According to EV93, a sheet of SnGeS2Se2 (space group P21/m) (2 layers) has a calculated energy gap of 0.8 eV.